Calculated properties

| formula | space group | theory | mean distance from Ba to its 17 nearest neighbours [Å] |
|---|---|---|---|
| Ba2CaZn11 | Immm | GGA-PBEsol | 3.578 |
| BaCa2Zn11 | Immm | GGA-PBEsol | 3.430 |